crystal; space group; method; result
bismuth nickel selenide (Bi4Ni3Se3); R-3m; r²SCAN; "current spin polarisation (positive for majority spin) 0.0 %; lowest intraband plasma frequency over all polarization directions 2.22 eV; largest principal plasma frequency 2.70 eV; ρλ product 36.4 10⁻¹⁶ Ω m²; ρ_0λ along the optimal transport axis 30.9 10⁻¹⁶ Ω m²; highest ρλ among the transport axes 56.2 10⁻¹⁶ Ω m²"
Th3Ir intermetallic; I-42m; r²SCAN; "current spin polarisation (positive for majority spin) 0.0 %; lowest intraband plasma frequency over all polarization directions 2.07 eV; largest principal plasma frequency 3.02 eV; ρλ product 20.1 10⁻¹⁶ Ω m²; ρ_0λ along the optimal transport axis 13.6 10⁻¹⁶ Ω m²; highest ρλ among the transport axes 26.3 10⁻¹⁶ Ω m²"
palladium arsenide (Pd3As); I-4; r²SCAN; "current spin polarisation (positive for majority spin) 0.0 %; lowest intraband plasma frequency over all polarization directions 2.18 eV; largest principal plasma frequency 3.32 eV; ρλ product 25.1 10⁻¹⁶ Ω m²; ρ_0λ along the optimal transport axis 16.3 10⁻¹⁶ Ω m²; highest ρλ among the transport axes 34.5 10⁻¹⁶ Ω m²"
niobium iron phosphide (NbFeP); Pnma; r²SCAN; "current spin polarisation (positive for majority spin) 0.0 %; lowest intraband plasma frequency over all polarization directions 1.57 eV; largest principal plasma frequency 2.03 eV; ρλ product 38.1 10⁻¹⁶ Ω m²; ρ_0λ along the optimal transport axis 31.1 10⁻¹⁶ Ω m²; highest ρλ among the transport axes 48.7 10⁻¹⁶ Ω m²"
cobalt copper aluminum telluride (CoCuAl6Te2); P4mm; r2SCAN+rVV10; "current spin polarisation (positive for majority spin) 0.0 %; Fermi velocity (RMS average) 6.01 10⁵ m/s; lowest intraband plasma frequency over all polarization directions 1.15 eV; ρλ product 28.2 10⁻¹⁶ Ω m²; ρ_0λ along the optimal transport axis 19.7 10⁻¹⁶ Ω m²; highest ρλ among the transport axes 200.9 10⁻¹⁶ Ω m²"
Th3Pd5; P-62m; r²SCAN; "current spin polarisation (positive for majority spin) 0.0 %; lowest intraband plasma frequency over all polarization directions 3.05 eV; largest principal plasma frequency 3.93 eV; ρλ product 19.1 10⁻¹⁶ Ω m²; ρ_0λ along the optimal transport axis 14.6 10⁻¹⁶ Ω m²; highest ρλ among the transport axes 22.5 10⁻¹⁶ Ω m²"
Cu3Zr5Te12; P2/m; r²SCAN; "current spin polarisation (positive for majority spin) 0.0 %; lowest intraband plasma frequency over all polarization directions 0.11 eV; largest principal plasma frequency 2.00 eV; ρλ product 88.4 10⁻¹⁶ Ω m²; ρ_0λ along the optimal transport axis 56.3 10⁻¹⁶ Ω m²; Fermi velocity (RMS average) 3.98 10⁵ m/s"
YScIr; Pnma; r²SCAN; "current spin polarisation (positive for majority spin) 0.0 %; lowest intraband plasma frequency over all polarization directions 1.82 eV; largest principal plasma frequency 2.20 eV; ρλ product 29.0 10⁻¹⁶ Ω m²; ρ_0λ along the optimal transport axis 25.2 10⁻¹⁶ Ω m²; highest ρλ among the transport axes 34.6 10⁻¹⁶ Ω m²"